At the SevenNet-0 (machine-learned potential) level, cubic YRhAgZn [F4̄3m, #216] shows a lowest zone-centre optic mode frequency (negative when imaginary) of 66.36 1/cm.
According to optPBE-vdW, monoclinic AlIn₃Te₈ [C2/m, #12] (keeping the AlIn₃Se₈ lattice) has an average DOS within approximately ±0.4 eV of the Fermi level of 0.509 states/eV per atom.